Calculated properties

formula, symmetry, case, method, result
alpha-FeSO4, Cmcm, -, DFT-HSE06, net magnetic moment μ 0.67 μB/atom
ordered Ge0.25Si0.75 (110), "Cmcm, no. 63", 6.3 Å film with H-terminated surfaces, HSE06@PBE, valence band maximum below the vacuum level 5.15 eV